We ran LDA on r2SCAN+rVV10 geometries on an orthorhombic (Pca2_1) Hf0.5Zr0.5O2(001) ferroelectric capacitor with O-terminated RuO2(100) electrodes at zero bias (8 cation planes thick, ordered alloy, rutile RuO2 strained to fit the film, abrupt single-domain model, polarization counted from cubic fluorite, with 1/2 O removed and 1/2 N added for each outermost cation at its top interface, polarized away from the top interface) (remark: not checked against measurements; an electrode reconstructed; sensitive to spin) and found that its out-of-plane electric field in the film (negative when opposite to the polarization) is -5.1 MV/cm.